DFT results

[MACE-MPA-0 (machine-learned potential)] LiGaTaS4 in Imma, orthorhombic: formation energy = -0.9 eV atom⁻¹
[revPBE] CoNi3Si8 in Cmmm, orthorhombic, Fe on the Ni site (site 1 of 2), 1 of 6 replaced: DOS near E_F (about ±0.4 eV) = 0.204 states/eV per atom
[DFT-PBE] Au4Br3Cl in Imm2, orthorhombic: m_h* (harmonic average over directions) = 0.698 m_e, alloy formation enthalpy from the I41/amd parent compounds AuCl and AuBr = 0.456 meV/atom
[DFT-PBE] In6As5Sb in Pm, Se substituting for As (site 4 of 5), 1 in 10 (remark: doubtful: it includes the strain energy of another functional's geometry): substitution energy = -0.3 eV